DFT results

amorphous InGaZnO4 (cooled at 270 K/ps), Ga atom (neighbours O at 1.88, 1.88, 1.97 and 2.02 Å; H at 1.79 Å; nearest metal Zn at 2.94 Å; 1.53 Å from the defect) at an O vacancy holding one H (charge +1; as H on metal; the missing O was bonded to 2 In and 1 Ga; nearest metals Ga at 1.5 Å, In at 2.2 Å, In at 2.7 Å, Ga at 3.5 Å and Ga at 3.6 Å) by HSE06 ΔSCF on r²SCAN geometries (remark: not checked against measurements; a learned potential made the glass; without the cell's charged background, about 0.2 eV higher per unit of positive charge) -> Ga 2p chemical shift in binding energy, referenced to the average of all Ga sites in the defect-free film 0.33 eV
amorphous Ga2O3, Ga atom (neighbours O at 1.86, 1.88, 2.04 and 2.16 Å; H at 1.64 Å; nearest metal Ga at 3.08 Å; 1.64 Å from the defect) at an O vacancy holding two H (charge +2; as one H on metal and a hydroxyl; the missing O was bonded to 3 Ga; nearest metals Ga at 1.8 Å, Ga at 1.8 Å, Ga at 2.6 Å, Ga at 3.1 Å and Ga at 3.5 Å) by LAK ΔSCF on r²SCAN geometries (remark: not checked against measurements; a learned potential made the glass; without the cell's charged background, about 0.2 eV higher per unit of positive charge) -> Ga 2p chemical shift in binding energy, referenced to the average of all Ga sites in the defect-free film 0.65 eV